Calculated properties

1. GaS₂ (P-1), (010) facet: r2SCAN+rVV10 E_surf 0.1 J m⁻²
2. Ba₃Pb₂S₇ (P2₁/c), (101) facet: r2SCAN+rVV10 (remark: perhaps lowered by a distortion) E_surf 0.4 J m⁻²
3. ordered Sc₁.₅Al₀.₅N (P6₃/mmc), (20-21) facet: r2SCAN meta-GGA E_surf 1.5 J m⁻²
4. Cu₇Ag (Pmmm), (013) facet: r2SCAN meta-GGA E_surf 1.5 J m⁻²
5. CaMg₈Pd₄ (I4/mmm), (310) facet: r2SCAN meta-GGA E_surf 1.0 J m⁻²
6. NbZn2Al (P4/mmm), (110) surface: r2SCAN meta-GGA E_surf 2.1 J m⁻²
7. Rh₂Sn₃ (P6₃/mmc), (10-11) facet: r2SCAN meta-GGA E_surf 1.1 J m⁻²
8. TaPt2Be (P4/mmm), (001) surface: r2SCAN meta-GGA E_surf 2.1 J m⁻²
9. La₃Au₃Sb₄ (I-43d), (111) facet: r2SCAN meta-GGA E_surf 1.0 J m⁻²
10. Hf₃Pd₃Al₂ (P6₃/mcm), (0001) facet: r2SCAN meta-GGA E_surf 1.9 J m⁻²
11. NbW₄ (C2/m), (111) facet: r2SCAN meta-GGA E_surf 3.3 J m⁻²
12. Mn₆AlSi (C2/m), (010) facet: r2SCAN meta-GGA E_surf 1.9 J m⁻²